We ran PET-OMAD-S (machine-learned potential) on La2Rh2Zn in C2/c and found that its compression modulus is 87 GPa.

We ran mBEEF on rhombohedral Cs2SrSe2O8 in R-3m, No. 166 and found that its average electron effective mass is 0.56 m0.

We ran r²SCAN+rVV10+SOC on a substitutional tellurium impurity at the phosphorus site (site 4 of 6) in monoclinic Ga7P6As in Cm, No. 8 (1 in 12) and found that its calculated maximum gap around the Fermi energy is 1.527 eV and its calculated electronic gap between occupied and empty levels is 0.000 eV.

We ran DFT-HSE06 on the (010) facet of monoclinic Sc5ZrN6 in C2/m, No. 12 (4.8 Å film) and found that its N(E) within ~0.2 eV of EF is 0.182 states/eV per atom.

When the (10-10) facet of hexagonal SnAs (tin arsenide) in P6_3/mmc, No. 194 (3.4 Å film) is calculated with PBEsol+D3(BJ) (remark: doubtful), the work function φ is 4.54 eV.

When Se substituting for I (5-fold site) in CsCaI3 in Cmcm (1 in 18) is calculated with DFT-HSE06, the ΔE_sub is 1.94 eV.

When the (100) facet of tetragonal NbVB in I4/mmm, No. 139 (9.9 Å film) is calculated with DFT-r2SCAN, the ⟨dNN⟩ is 2.324 angstrom, the slab thickness between the outermost nuclei is 8.549 angstrom and the shortest interatomic contact is 2.176 angstrom.

We ran MACE-MPA-0 (machine-learned potential) on orthorhombic Co5Al3Ga3 in Imm2, No. 44 and found that its Hill-averaged shear modulus GH is 87.60 GPa, its Hill-averaged Young's modulus is 222.5 GPa, its highest Gamma-point phonon wavenumber of the calculated cell is 327.4 cm⁻¹, its formation energy referenced to the Immm phases of Co5Ga6 and Co5Al6 is -0.957 meV atom⁻¹, its Poisson's ratio (Voigt–Reuss–Hill average) is 0.270 and its aggregate compressional wave velocity VP is 6.284 km/s.

We ran DFT-HSE06 on the (001) facet of orthorhombic Zr2AuC in Cmcm, No. 63 (4.7 Å film) and found that its calculated Eg is 0.00 eV.

When tetragonal TiCuGeSi in P4/nmm, No. 129 is calculated with r²SCAN+rVV10, the cell volume per atom is 14.1 Å3/atom.

We ran DFT-r2SCAN on the (10-10) surface of RbKNaSb in P-3m1 (14.6 Å film) and found that its ionization potential (IP) is 2.38 eV.

When cubic CrRh3 in Pm-3m, No. 221 is calculated with DFT-PBEsol, the magnetic moment per atom is 0.29 μB/atom.

When the (110) surface of Zr3Ti2Ag in P4/mmm (6.5 Å film) is calculated with r²SCAN+SOC (remark: doubtful), the N(E) within ~0.2 eV of EF is 1.408 states/eV per atom.

When a neutral Sn interstitial in Sn2HfSiO6 in R3 (40-atom cell) is calculated with DFT-HSE06 (remark: doubtful), the net spin magnetic moment per cell is 2 Bohr magnetons.

When a substitutional tin impurity at the arsenic site in a sheet of MnAsS4 (1 in 6) is calculated with DFT (LDA), the work function φ is 5.67 eV.

When a (010) film of Tl4InI5 (about 10 Å thick, with Ag for the outermost In) is calculated with DFT-PBEsol, the ⟨dNN⟩ is 3.284 angstrom, the thickness d from the bottommost to the topmost atom is 6.788 angstrom and the separation between a replacement atom and the closest atom in the rest of the thin film is 2.898 angstrom.

We ran DFT-HSE06 on the (0001) facet of hexagonal EuHg3 in P6_3/mmc, No. 194 (7.6 Å film) (remark: not the ground state) and found that its work function φ is 3.53 eV.

When a substitutional antimony impurity at the cobalt site in chi-WCo3 (1 in 18) is calculated with DFT-r2SCAN, the a-axis length is 5.120 angstrom, the cell length c is 4.175 angstrom, the mean dopant–neighbour distance over the 12 closest atoms is 2.638 angstrom and the atomic volume change ΔΩ/Ω0 is 3.866 %.

When Mg3Y2LuIr2Au in Amm2 is calculated with DFT (LDA), the calculated Eg is 0.00 eV.

We ran DFT-HSE06 on the (10-10) facet of rhombohedral RhCo2NiAl4 in R-3m, No. 166 (3.5 Å film) (remark: doubtful) and found that its work function φ is 4.16 eV.

When a substitutional silicon impurity at the aluminum site in monoclinic Zr5Cu2Al in C2/m, No. 12 (1 in 4) is calculated with PET-OMat-S (machine-learned potential), the ΔE_sub is -0.43 eV.

We ran DFT-r2SCAN on a substitutional palladium impurity at the platinum site in orthorhombic Pt2Cu5Ge in Pbam, No. 55 (1 in 8) and found that its a-axis length is 5.272 angstrom, its unit-cell edge length b is 10.51 angstrom, its cell length c is 3.719 angstrom, its mean dopant–neighbour distance over the 12 closest atoms is 2.636 angstrom and its atomic volume change ΔΩ/Ω0 is -0.103 %.

We ran HSE12s on the (100) facet of monoclinic Sc5SnTe5 in C2/m, No. 12 (12.2 Å film) and found that its calculated Eg is 0.00 eV.

We ran DFT-PBEsol on the (101) facet of tetragonal Ti4MnIr in P4/mmm, No. 123 (11.5 Å film) and found that its N(E) within ~0.2 eV of EF is 1.112 states/eV per atom and its maximum site-projected spin moment is 0.000 Bohr magnetons.